| compound | space group | method | heat of formation [eV atom⁻¹] |
|---|---|---|---|
| Hf3Mn3Ru4Ir2 | P4/mmm, #123 | r2SCAN+rVV10 | -0.60 |